DFT-r2SCAN predicts that a Si vacancy with added 3 H near the interface of nitrided SiO2 on 4H-SiC(11-20) (distance 2.2 Å from interface 1 into 4H-SiC) (remark: one site in one model; shallow levels aren't counted) has a stable charge with the Fermi level at the VBM of 4H-SiC of 0.00 e and a stable charge with the Fermi level at the CBM of 4H-SiC of -1 e.